First-principles data

ThSi2-type barium digermanide (I4_1/amd)
functional: DFT (PBEsol)
formation energy: -0.6 eV per atom

Hf5C4O (R-3m)
functional: MACE-MPA-0 (machine-learned potential)
volume: 12 Å³ per atom

TiNbCo2Si4 (P-4m2)
functional: WC
remark: doubtful: the average over energy may be far from the value at the Fermi level itself, and can even change the other way
density of states within about 0.2 eV of the Fermi level: 0.724 states/eV per atom

C5RuSe5 (C2/c), at a pressure of 4 GPa
functional: r2SCAN+rVV10
volume: 20 Å³ per atom

NbMoRuCo (F-43m)
functional: MN15-L
net magnetic moment: 0.9 μB per atom

La2CrAlO6 (P4/mmm), on the lattice of Ac2CrAlO6
functional: HSE06 hybrid DFT
shear modulus (Hill average): 115.3 GPa
Young's modulus (Hill average): 281.0 GPa
elastic constant C11: 324.2 GPa
elastic constant C12: 86.33 GPa
elastic constant C13: 89.29 GPa
elastic constant C33: 320.4 GPa

Hf2MnAu9 (P4/mmm)
functional: optPBE-vdW
density of states within about 0.4 eV of the Fermi level: 0.860 states/eV per atom
spin polarisation near the Fermi level: -17.66 %
largest spin moment on one atom: 4.126 μB

PuGe (Pnma), ε_biax = +1.5% in the (100) plane, all other strains zero
functional: HSE12
density of states within about 0.2 eV of the Fermi level: 0.269 states/eV per atom
spin polarisation near the Fermi level: 8.28 %
largest spin moment on one atom: 5.036 μB